Calculations on orthorhombic Rb<sub>2</sub>Na<sub>2</sub>MgZn<sub>3</sub>As<sub>4</sub> [No. 42] with HSE06 yield a mean atomic volume of 26 Å³/atom.
Calculations on monoclinic C<sub>2</sub>Cl<sub>4</sub>S<sub>2</sub> [No. 14] (external pressure of 1.5 GPa) with PET-OMat-S+D3(BJ) (machine-learned potential) yield a mean atomic volume of 20 Å³/atom.
Calculations on tetragonal SrIr<sub>2</sub>In<sub>2</sub> [No. 139] with PET-OMat-S (machine-learned potential) yield a mean atomic volume of 23 Å³/atom.
Calculations on cubic Ti<sub>3</sub>MgC [No. 221] with LAK yield a mean atomic volume of 16 Å³/atom.